DFT results

crystal & space group & system & functional & remark & result \\
\hline
cubic Si & Fd-3m, cubic & uniaxial tension along [100] superimposed on a constant hydrostatic tensile stress of 2 GPa, other stress components relaxed, stress and strain relative to the hydrostatic state & DFT-PBEsol & - & true tensile stress (at 1% tensile strain) 1.19 GPa; true tensile stress (at 2.5% tensile strain) 3.06 GPa; true tensile stress (at 5% tensile strain) 6.23 GPa; true tensile stress (at 7.5% tensile strain) 9.44 GPa; true tensile stress (at 10% tensile strain) 12.6 GPa; true tensile stress (at 12.5% tensile strain) 15.7 GPa \\
reduced-density amorphous InGaZnO4 (ρ = 4.75 g cm⁻³) & - & O atom (neighbours Ga at 1.80 Å (which has 4 O), Zn at 1.90 Å (4 O), Zn at 2.01 Å (4 O); 1.72 Å from the defect) at an O vacancy (charge +2; the missing O was bonded to 1 In, 1 Ga and 1 Zn; nearest metals Zn at 1.7 Å, In at 2.3 Å, Ga at 2.3 Å, Ga at 3.3 Å and Zn at 3.5 Å) & HSE06 on r2SCAN geometries & such values missed their lab check; a learned potential made the glass & quadrupole coupling C_Q of ¹⁷O 5.68 MHz; field-gradient asymmetry η 0.69 \\